{"formula": "cubic MoReTa2", "sg": "No. 225", "xc": "r2SCAN meta-GGA", "E_form [eV atom⁻¹]": -0.39}
{"formula": "orthorhombic iron tetrafluoride", "sg": "No. 64", "xc": "r2SCAN+U", "E_form [eV atom⁻¹]": -2.07}
{"formula": "orthorhombic Co5P3Y", "sg": "No. 62", "xc": "r2SCAN meta-GGA", "E_form [eV atom⁻¹]": -0.77}
{"formula": "β-copper mercury iodide", "xc": "DFT (PBE)", "E_form [eV atom⁻¹]": -0.23}